Calculated properties

| Compound | System | Theory | Remark | Core-level Ru 3d5/2 binding energy (from the Fermi level, calibrated to one measured line) [eV] | Core-level Ru 3d5/2 binding-energy shift (relative to the substrate's own line) [eV] | Initial-state part of the Ru 3d5/2 shift (relative to the substrate's own line) [eV] | Final-state (screening) part of the Ru 3d5/2 shift (relative to the substrate's own line) [eV] |
|---|---|---|---|---|---|---|---|
| uncovered (0001) face of ruthenium | surface Ru atom (bonded to 9 Ru, and to O of the adsorbate; 0.1 Å above the adsorbate-free surface's top heavy atom; one of 2 alike) beside the adsorbed product of the step MoO2Cl2 → MoO2Cl* + Cl*, at a coverage of 0.99/nm² | r2SCAN ΔSCF on r2SCAN+rVV10 geometries | its lab check passed, but had no case like this; the product may have lower forms | 279.90 | -0.10 | -0.05 | -0.05 |